Crystal; Symmetry; Case; Theory; Remark; Result
iridium oxide; P42/mnm; solute W atoms, rich limits from the elemental reference phases or the onset of spontaneous vacancy formation, neglecting secondary compound phases; PBEsol on r2SCAN geometries; not checked against measurements; "equilibrium interstitial diffusion activation energy Q in the Ir-rich limit, measured from its lowest-energy site 6.89 eV; equilibrium interstitial diffusion activation energy Q in the O-rich limit, measured from its lowest-energy site 9.54 eV"
dititanium nitride; P42/mnm; solute Ge atoms, rich limits from the elemental reference phases or the onset of spontaneous vacancy formation, neglecting secondary compound phases; RPBE on r2SCAN geometries; "not checked against measurements; a lower, disordered structure isn't counted; this route is in doubt"; "equilibrium interstitial diffusion activation energy Q in the Ti-rich limit, measured from its lowest-energy site 1.97 eV; equilibrium interstitial diffusion activation energy Q in the N-rich limit, measured from its lowest-energy site 2.04 eV"
titanium disilicide; Fddd; solute Au atoms, rich limits from the elemental reference phases or the onset of spontaneous vacancy formation, neglecting secondary compound phases; RPBE on r2SCAN geometries; not checked against measurements; "equilibrium interstitial diffusion activation energy Q in the Ti-rich limit, measured from its lowest-energy site 3.22 eV; equilibrium interstitial diffusion activation energy Q in the Si-rich limit, measured from its lowest-energy site 2.67 eV"
tantalum carbide; Fm-3m; solute Ti atoms, rich limits from the elemental reference phases or the onset of spontaneous vacancy formation, neglecting secondary compound phases; PBEsol on r2SCAN geometries; not checked against measurements; "equilibrium interstitial diffusion activation energy Q in the Ta-rich limit, measured from its lowest-energy site 11.48 eV; equilibrium interstitial diffusion activation energy Q in the C-rich limit, measured from its lowest-energy site 11.91 eV"
tantalum hemicarbide; P-3m1; solute Ru atoms, rich limits from the elemental reference phases or the onset of spontaneous vacancy formation, neglecting secondary compound phases; optB86b-vdW on r2SCAN geometries; "not checked against measurements; a lower, disordered structure isn't counted; this route is in doubt"; "equilibrium interstitial diffusion activation energy Q in the Ta-rich limit, measured from its lowest-energy site 7.01 eV; equilibrium interstitial diffusion activation energy Q in the C-rich limit, measured from its lowest-energy site 8.00 eV"
Ta4N5; I4/m; solute Al atoms, rich limits from the elemental reference phases or the onset of spontaneous vacancy formation, neglecting secondary compound phases; r²SCAN; not checked against measurements; "equilibrium interstitial diffusion activation energy Q in the Ta-rich limit, measured from its lowest-energy site 4.83 eV; equilibrium interstitial diffusion activation energy Q in the N-rich limit, measured from its lowest-energy site 6.78 eV"
hafnium nitride; Fm-3m; solute W atoms, rich limits from the elemental reference phases or the onset of spontaneous vacancy formation, neglecting secondary compound phases; optB86b-vdW on r2SCAN geometries; not checked against measurements; "equilibrium interstitial diffusion activation energy Q in the Hf-rich limit, measured from its lowest-energy site 9.92 eV; equilibrium interstitial diffusion activation energy Q in the N-rich limit, measured from its lowest-energy site 11.58 eV"
tantalum nitride; P-6m2; solute Co atoms, rich limits from the elemental reference phases or the onset of spontaneous vacancy formation, neglecting secondary compound phases; RPBE on r2SCAN geometries; not checked against measurements; "equilibrium interstitial diffusion activation energy Q in the Ta-rich limit, measured from its lowest-energy site 7.21 eV; equilibrium interstitial diffusion activation energy Q in the N-rich limit, measured from its lowest-energy site 9.10 eV"
molybdenum mononitride; Pnma; solute Ag atoms, rich limits from the elemental reference phases or the onset of spontaneous vacancy formation, neglecting secondary compound phases; optB86b-vdW on r2SCAN geometries; "not checked against measurements; the perfect host can distort, which makes this less sure; this route is in doubt"; "equilibrium interstitial diffusion activation energy Q in the Mo-rich limit, measured from its lowest-energy site 8.53 eV; equilibrium interstitial diffusion activation energy Q in the N-rich limit, measured from its lowest-energy site 9.61 eV"
Nb2N; P-31m; dissolved Si, rich limits set by the pure elements or spontaneous vacancies, ignoring other compounds; PBEsol on r2SCAN geometries; "not checked against measurements; a lower, disordered structure isn't counted; this route is in doubt"; "equilibrium interstitial diffusion activation energy Q in the Nb-rich limit, measured from its lowest-energy site 3.83 eV; equilibrium interstitial diffusion activation energy Q in the N-rich limit, measured from its lowest-energy site 4.53 eV"
dimolybdenum carbide; Pbcn; solute Al atoms, rich limits from the elemental reference phases or the onset of spontaneous vacancy formation, neglecting secondary compound phases; r²SCAN; not checked against measurements; "equilibrium interstitial diffusion activation energy Q in the Mo-rich limit, measured from its lowest-energy site 5.14 eV; equilibrium interstitial diffusion activation energy Q in the C-rich limit, measured from its lowest-energy site 5.39 eV"
dimolybdenum nitride; I41/amd; solute Ti atoms, rich limits from the elemental reference phases or the onset of spontaneous vacancy formation, neglecting secondary compound phases; PBEsol on r2SCAN geometries; "not checked against measurements; the host's order may not be its lowest; the perfect host can distort, which makes this less sure; a lower, rearranged form of the interstitial may be missing; this route is in doubt"; "equilibrium interstitial diffusion activation energy Q in the Mo-rich limit, measured from its lowest-energy site 7.51 eV; equilibrium interstitial diffusion activation energy Q in the N-rich limit, measured from its lowest-energy site 7.81 eV"
ditungsten carbide; P-31m; solute Cu atoms, rich limits from the elemental reference phases or the onset of spontaneous vacancy formation, neglecting secondary compound phases; r²SCAN; not checked against measurements; "equilibrium interstitial diffusion activation energy Q in the W-rich limit, measured from its lowest-energy site 4.15 eV; equilibrium interstitial diffusion activation energy Q in the C-rich limit, measured from its lowest-energy site 4.20 eV"
TiN; Fm-3m; dissolved Au, rich limits set by the pure elements or spontaneous vacancies, ignoring other compounds; r²SCAN; not checked against measurements; "equilibrium interstitial diffusion activation energy Q in the Ti-rich limit, measured from its lowest-energy site 8.39 eV; equilibrium interstitial diffusion activation energy Q in the N-rich limit, measured from its lowest-energy site 8.48 eV"
nickel monosilicide; Pnma; solute Co atoms, rich limits from the elemental reference phases or the onset of spontaneous vacancy formation, neglecting secondary compound phases; RPBE on r2SCAN geometries; not checked against measurements; "equilibrium interstitial diffusion activation energy Q in the Ni-rich limit, measured from its lowest-energy site 2.91 eV; equilibrium interstitial diffusion activation energy Q in the Si-rich limit, measured from its lowest-energy site 3.83 eV"
tantalum; P42/mnm; solute Co atoms; r²SCAN; this method missed its lab check; equilibrium interstitial diffusion activation energy Q, measured from its lowest-energy site 2.68 eV
Ta2N; P-31m; dissolved Cu, rich limits set by the pure elements or spontaneous vacancies, ignoring other compounds; r²SCAN; not checked against measurements; "equilibrium interstitial diffusion activation energy Q in the Ta-rich limit, measured from its lowest-energy site 3.74 eV; equilibrium interstitial diffusion activation energy Q in the N-rich limit, measured from its lowest-energy site 5.28 eV"
molybdenum disilicide; I4/mmm; solute Al atoms, rich limits from the elemental reference phases or the onset of spontaneous vacancy formation, neglecting secondary compound phases; r²SCAN; "not checked against measurements; may not be converged with the cell's size; this route is in doubt"; "equilibrium interstitial diffusion activation energy Q in the Mo-rich limit, measured from its lowest-energy site 6.72 eV; equilibrium interstitial diffusion activation energy Q in the Si-rich limit, measured from its lowest-energy site 6.02 eV"
WSi2; I4/mmm; dissolved In, rich limits set by the pure elements or spontaneous vacancies, ignoring other compounds; r²SCAN; "not checked against measurements; may not be converged with the cell's size; a lower, disordered structure isn't counted; this route is in doubt"; "equilibrium interstitial diffusion activation energy Q in the W-rich limit, measured from its lowest-energy site 8.54 eV; equilibrium interstitial diffusion activation energy Q in the Si-rich limit, measured from its lowest-energy site 8.07 eV"